barium monosilicide in No. 63 / DFT-PBEsol / phonon-limited resistivity at 300 K along the best direction 29.03 μΩ cm / ratio of the highest to the lowest resistivity by direction 5.82 / phonon-limited resistivity at 77 K by Ziman's formula 10.50 μΩ cm / rise of the phonon-limited resistivity with temperature at 300 K 0.36 % per K / Drude lifetime of the electrons at 300 K 19.2 fs / plasma energy in PBEsol 2.04 eV
ZrNI in P21/c, temperature: 300 / r2SCAN+rVV10 / lattice thermal conductivity in r2SCAN with dispersion forces at 300 K in the best direction 9.5 W/(m K) / lattice thermal conductivity in its worst direction at 300 K by the Boltzmann equation in r2SCAN 0.43 W/(m K) / ratio of the lattice thermal conductivity in r2SCAN with dispersion forces at 300 K in the best direction to that in the worst 22.3 / mean lattice thermal conductivity with one isotope of each element at 300 K by the Boltzmann equation in r2SCAN 5.86 W/(m K) / mean width of the phonons, as a share of their frequency, in r2SCAN with dispersion forces at 300 K 1.7 % / share of the lattice thermal conductivity that is tunnelling between modes at 300 K by the Boltzmann equation in r2SCAN 3 %
Nb$_{4}$MoSb$_{2}$Te$_{2}$ in No. 12 / r2SCAN+rVV10 / net moment 0.00 μB/atom
Zn2In(BO3)Cl2 in R3 / DFT (r2SCAN) / net moment 0.00 μB/atom